pristine W(110), HfI4 adsorbed on a full inhibitor layer of butanal (bound by butanal → C4H7O* + ½ H2; 4.0 per nm²), less one molecule per cell,, in-plane cell area 1.48 nm²
functional: transition-state theory on rev-vdW-DF2//r2SCAN+rVV10
remark: not checked against measurements; with estimated vibrations
Arrhenius activation energy of molecular desorption (250 °C): 1.52 eV
log10 of the rate constant of molecular desorption in s⁻¹ (150 °C): 0.6
log10 of the rate constant of molecular desorption in s⁻¹ (250 °C): 4.1
log10 of the rate constant of molecular desorption in s⁻¹ (350 °C): 6.5

bare Ru(0001), (2,4-dimethylpentadienyl)(ethylcyclopentadienyl)ruthenium adsorbed on a full inhibitor layer of bis(dimethylamino)dimethylsilane (bound by SiMe2(NMe2)2 → SiC6H17N2* + ½ H2; 1.9 per nm²), less one molecule per cell,, 1.57 nm² cell
functional: transition-state theory on optB88-vdW//r2SCAN+rVV10
remark: not checked against measurements; with estimated vibrations
Arrhenius activation energy of molecular desorption (250 °C): 1.28 eV
log10 of the rate constant of molecular desorption in s⁻¹ (150 °C): 3.7
log10 of the rate constant of molecular desorption in s⁻¹ (250 °C): 6.6
log10 of the rate constant of molecular desorption in s⁻¹ (350 °C): 8.5

OH-terminated amorphous HfO2 (6.7 OH nm⁻²), bis(cyclopentadienyl)dimethylhafnium adsorbed on a full inhibitor layer of bis(dimethylamino)dimethylsilane (bound by SiMe2(NMe2)2 + H* → SiC4H12N* + C2H7N; 1.7 per nm²), less one molecule per cell,, in-plane cell area 1.19 nm²
functional: transition-state theory on r2SCAN+rVV10
remark: not checked against measurements; one patch of a glass that a learned potential made; with estimated vibrations
Arrhenius activation energy of molecular desorption (250 °C): 1.06 eV
log10 of the prefactor of molecular desorption in s⁻¹ (250 °C): 17.8
log10 of the rate constant of molecular desorption in s⁻¹ (150 °C): 5.2
log10 of the rate constant of molecular desorption in s⁻¹ (250 °C): 7.6
log10 of the rate constant of molecular desorption in s⁻¹ (350 °C): 9.2

amorphous Si3N4, surface groups: 4.3 NH2/nm² + 4.3 NH/nm², (tert-butylimido)tris(dimethylamido)tantalum adsorbed, in-plane cell area 1.16 nm²
functional: transition-state theory on rev-vdW-DF2//r2SCAN+rVV10
remark: not checked against measurements; crowded by its periodic images; one patch of a glass that a learned potential made; the slab has a lower form
Arrhenius activation energy of molecular desorption (250 °C): 0.88 eV
log10 of the rate constant of molecular desorption in s⁻¹ (150 °C): 8.9
log10 of the rate constant of molecular desorption in s⁻¹ (250 °C): 10.9
log10 of the rate constant of molecular desorption in s⁻¹ (350 °C): 12.2
log10 of the rate constant of molecular desorption in s⁻¹ (450 °C): 13.2

methyl-terminated amorphous SiO2 with residual OH (2.8 Si-CH3 and 1.4 OH per nm²), a model of SiOCH, tricarbonyl(trimethylenemethane)ruthenium adsorbed on a full inhibitor layer of benzoic acid (bound by PhCOOH + OH* → C7H5O2* + H2O; 0.7 per nm²), in-plane cell area 1.45 nm²
functional: transition-state theory on HSE06-D3(BJ)//r2SCAN+rVV10
remark: not checked against measurements; one patch of a glass that a learned potential made; the slab may have a lower form; with estimated vibrations
Arrhenius activation energy of molecular desorption (250 °C): 0.57 eV
log10 of the rate constant of molecular desorption in s⁻¹ (150 °C): 10.7
log10 of the rate constant of molecular desorption in s⁻¹ (250 °C): 12.1
log10 of the rate constant of molecular desorption in s⁻¹ (350 °C): 12.9

bare Cu(100), MoOCl4 adsorbed, 1.01 nm² cell
functional: transition-state theory on optB88-vdW//r2SCAN+rVV10
remark: not checked against measurements; a structure isn't fully relaxed
Arrhenius activation energy of molecular desorption (250 °C): 2.79 eV
log10 of the rate constant of molecular desorption in s⁻¹ (150 °C): -15.8
log10 of the rate constant of molecular desorption in s⁻¹ (250 °C): -9.5
log10 of the rate constant of molecular desorption in s⁻¹ (350 °C): -5.2
log10 of the rate constant of molecular desorption in s⁻¹ (450 °C): -2.1

OH-terminated amorphous Al2O3 (7.2 OH nm⁻²), bis(cyclopentadienyl)dihydridomolybdenum adsorbed on a full inhibitor layer of acetic acid (bound by AcOH + OH* → C2H3O2* + H2O; 5.4 per nm²), less one molecule per cell,, in-plane cell area 1.11 nm²
functional: transition-state theory on optB88-vdW//r2SCAN+rVV10
remark: not checked against measurements; one patch of a glass that a learned potential made; the reference layer relaxed to a lower form; the slab has a lower form; with estimated vibrations
Arrhenius activation energy of molecular desorption (250 °C): 0.87 eV
log10 of the rate constant of molecular desorption in s⁻¹ (150 °C): 6.7
log10 of the rate constant of molecular desorption in s⁻¹ (250 °C): 8.7
log10 of the rate constant of molecular desorption in s⁻¹ (350 °C): 10.0

amorphous TiO2 with 4.1 OH per nm², acetylacetone (enol) adsorbed, 1.46 nm² cell
functional: transition-state theory on ωB97M-V//r2SCAN+rVV10
remark: not checked against measurements; one patch of a glass that a learned potential made
Arrhenius activation energy of molecular desorption (250 °C): 1.14 eV
log10 of the rate constant of molecular desorption in s⁻¹ (150 °C): 4.9
log10 of the rate constant of molecular desorption in s⁻¹ (250 °C): 7.5
log10 of the rate constant of molecular desorption in s⁻¹ (350 °C): 9.3
log10 of the rate constant of molecular desorption in s⁻¹ (450 °C): 10.5